Simulation summary

GaInN4Y2 in R-3m, neutral In(Ga) center, 32-atom cell, from the pure elements by GGA-PBEsol → formation enthalpy 0.36 eV
Ir2Pd in I4/mmm, neutral Pd vacancy, 27-atom cell, Pd-rich by SevenNet-0 (machine-learned potential) → formation enthalpy 0.88 eV
lautite (AsCuS), neutral V(S) center, 24-atom cell, from the pure elements by r2SCAN+D3(BJ) (remark: doubtful: it includes the strain energy of another functional's geometry) → formation enthalpy 2.32 eV
CHfMo in Pnma, neutral V(Hf) center, 24-atom cell, from the pure elements by vdW-DF2 (remark: doubtful: it includes the strain energy of another functional's geometry) → formation enthalpy 2.88 eV
Li2Ca in Fd-3m, neutral H interstitial, 24-atom cell, Li-rich by DFT-LDA (remark: doubtful: it includes the strain energy of another functional's geometry) → formation enthalpy -0.80 eV
BN in P-6m2, neutral B vacancy (site 1 of 2), 48-atom cell, B-rich by PET-OMat-S (machine-learned potential) (remark: doubtful: it includes the strain energy of another functional's geometry) → formation enthalpy 9.63 eV
C15 Ir2Y in Fd-3m, neutral V(Ir) center, 24-atom cell, Ir-rich by WC (remark: doubtful: it includes the strain energy of another functional's geometry) → formation enthalpy 2.48 eV
CoNiSi3V in R3m, neutral Vac(V) center (4-fold site), 36-atom cell, from the pure elements by DFT-LDA (remark: doubtful: it includes the strain energy of another functional's geometry) → formation enthalpy 1.93 eV
fcc Cu, neutral Cu(i) center, 27-atom cell, from the pure elements by PW91 (remark: doubtful: it includes the strain energy of another functional's geometry) → formation enthalpy 5.94 eV
Mg3O5Zn2 in R-3m, neutral V(Zn) center, 40-atom cell, from the pure elements by GGA-PBEsol → formation enthalpy 5.36 eV
Au3Sc in P63/mmc, neutral V(Au) center, 24-atom cell, Au-rich by LAK (remark: doubtful: it includes the strain energy of another functional's geometry) → formation enthalpy 0.30 eV
C3NbSi2 in P3m1, neutral V(Si) center (site 2 of 2), 24-atom cell, from the pure elements by PET-OMAD-S (machine-learned potential) → formation enthalpy 6.14 eV
MgCdZnO3 in Cm, neutral O vacancy (next to 2 Cd, 1 Mg and 1 Zn), 36-atom cell, from the pure elements by GGA-PBEsol → formation enthalpy 3.00 eV
Al2AsP in P-4m2, neutral As(Al) center, 32-atom cell, from the pure elements by WC (remark: doubtful: it includes the strain energy of another functional's geometry) → formation enthalpy 2.38 eV
GaInSe2 in P-3m1, neutral V(Ga) center, 32-atom cell, from the pure elements by r2SCAN+D3(BJ) → formation enthalpy 2.55 eV
GeO2Sn in P4/nmm, neutral V(Sn) center, 32-atom cell, from the pure elements by DFT-LDA → formation enthalpy 2.99 eV
YScAlN3 in P1, neutral N vacancy (next to 3 Al, 2 Sc and 1 Y), 24-atom cell, from the pure elements by DFT-LDA (remark: doubtful: it includes the strain energy of another functional's geometry) → formation enthalpy 4.08 eV
OZr3 in R-3c, neutral V(Zr) center, 32-atom cell, O-rich by GGA-PBE → formation enthalpy 0.93 eV
HfS4Si4Zr3 in I4mm, neutral Si(i) center, 24-atom cell, from the pure elements by r2SCAN+rVV10 (remark: doubtful: it includes the strain energy of another functional's geometry) → formation enthalpy 5.12 eV
AlAs2Ga3P2 in R3m, neutral P(Ga) center (next to 3 As and 1 P), 32-atom cell, from the pure elements by revTPSS (remark: doubtful: it includes the strain energy of another functional's geometry) → formation enthalpy 2.46 eV
Al4AsSb3 in I-42m, neutral Sb(Al) center, 32-atom cell, from the pure elements by LAK (remark: doubtful: it includes the strain energy of another functional's geometry) → formation enthalpy 2.33 eV
CsCl-type AlRu, neutral N(i) center, 32-atom cell, Ru-rich by GGA-PBE → formation enthalpy 0.72 eV
Ba3BiGaO2Sr3 in P-4m2, neutral V(Ba) center (14-fold site), 30-atom cell, from the pure elements by r²SCAN (remark: doubtful: it includes the strain energy of another functional's geometry) → formation enthalpy 0.70 eV
Si8Ti3Zr in Cm, neutral Zr(Ti) center (site 1 of 2), 24-atom cell, from the pure elements by WC (remark: doubtful: it includes the strain energy of another functional's geometry) → formation enthalpy 0.00 eV
CuAgBr2 in P-4m2, neutral Ag-on-Cu antisite, 32-atom cell, from the pure elements by PBE+D3(BJ) (remark: doubtful: it includes the strain energy of another functional's geometry) → formation enthalpy -0.26 eV
CdLi4Mg3 in R-3m, neutral V(Li) center (next to 1 Cd, 6 Li and 7 Mg), 32-atom cell, from the pure elements by DFT-LDA → formation enthalpy 0.86 eV
SSeSnZn in R3m, neutral Se(S) center, 28-atom cell, from the pure elements by DFT-LDA (remark: doubtful: it includes the strain energy of another functional's geometry) → formation enthalpy 0.30 eV
AlGaIn2P4 in I-4, neutral V(Al) center, 32-atom cell, from the pure elements by GGA-PBEsol → formation enthalpy 4.73 eV
TiAl2 in Cmmm, neutral Al vacancy (site 1 of 3), 36-atom cell, Ti-rich by SevenNet-l3i5 (machine-learned potential) → formation enthalpy 1.03 eV
NiPdSi4 in R-3m, neutral C(i) center, 24-atom cell, from the pure elements by GGA-PBE (remark: doubtful: it includes the strain energy of another functional's geometry) → formation enthalpy 2.78 eV
C2GeSi6Sn3 in P3, neutral Si(C) center (site 1 of 2), 36-atom cell, from the pure elements by GGA-PBE (remark: doubtful: it includes the strain energy of another functional's geometry) → formation enthalpy 0.62 eV
Bi2Sb2SeTe5 in P1, neutral Te(Sb) center (next to 1 Se and 5 Te), 30-atom cell, from the pure elements by rev-vdW-DF2 → formation enthalpy 0.93 eV